r²SCAN molecular dynamics gives the recoil ejection of SiCl from the surface of initially bare Si(100), with buckled dimers (p(2×2)), then modified (added Cl: 1.7 per nm²) (kick along the outward normal to the group SiCl as a whole, which has 3 Si-Si bonds to the surface and whose Si lies 1.93 Å below the highest atom, 1.18 nm² cell at 0 K, one trajectory after a recoil of 9.227 eV) a height gain of the SiCl after 122.9 fs of 3.55 Å and a height gain of the SiCl after 157.04 fs of 4.02 Å.